DFT results

RPBE gives the (001) surface of Ta2NbSi6 (C222) (19.7 Å film) an electronic DOS in a window of about ±0.2 eV centered on the Fermi energy of 0.565 states/eV per atom.